Simulation summary

When As on the B site neighboring As on the B site in cubic boron arsenide in F4̄3m (charge 0, atom: B with 4 As at 2.05 to 2.09 Å, 3.5 Å from the defect) is calculated with HSE06 ΔSCF on r2SCAN geometries (remark: such values missed their lab check, which had only other elements; one k-point can split like atoms by about 0.3 eV), the core-level B 1s binding-energy shift (relative to the perfect crystal) is 0.12 eV.

When N on the B site neighboring O replacing N in hexagonal boron nitride (at the measured lattice, charge +1, atom: B with 1 O at 1.38 Å and 2 N at 1.43 to 1.46 Å, 1.4 Å from the defect) is calculated with HSE06 ΔSCF on r2SCAN geometries (remark: such values missed their lab check, which had only other elements), the core-level B 1s binding-energy shift (relative to the perfect crystal) is 1.66 eV.